Computed values

| Formula | Symmetry | System | Method | Electron work function [eV] |
|---|---|---|---|---|
| tetragonal Sc4AgZn5(1 1 0) slab | P4/mmm, no. 123 | 9.3 Å slab | PBEsol | 3.87 |